First-principles data

[HSE] bixbyite In2O3, N(O)–Sn(In) pair, lowest formation energy configuration for each q (remark: the pair may not be bound; not checked against measurements): lowest principal value of the elastic dipole (positive if it expands the crystal) (charge +2, Fermi level at the valence band top) = -5.0 eV, middle principal value of the elastic dipole (positive if it expands the crystal) (charge +2, Fermi level at the valence band top) = 1.6 eV, highest principal value of the elastic dipole (positive if it expands the crystal) (charge +2, Fermi level at the valence band top) = 8.3 eV
[r2SCAN+rVV10] Sr-site co-substituted SrHfO3 perovskite (1 Bi + 1 Na, 8-f.u. cell), most stable configuration found, fully relaxed, P1 symmetry, pseudocubic a ≤ b ≤ c (remark: not checked against measurements; functionals give different space groups; includes local shifts around the defects): mean polar displacement of Hf along a = 0.020 Å, mean polar displacement of Hf along b = 0.014 Å, mean polar displacement of Hf along c = 0.019 Å
[B3LYP-D4/C-PCM] third TS in the aqueous-phase acid hydrolysis of the Si-N bond of Si(NH2)3-NH2 (a cluster model of silicon nitride) with H3O⁺, 1 further explicit water, etchant at 1 mol/L, associative path; at this point: Si-N breaks: Si-N distance (bond to the leaving group) = 2.819 Å, magnitude of the imaginary frequency = 114 cm-1
[r²SCAN] molybdenum carbide (Mo2C) in Pbcn, no. 60, N bound to the Mo vacancy, N coordinated to 5 Mo, host C in off-lattice positions: Bader charge of N = -1.44 e, Bader volume of N = 10.4 Å³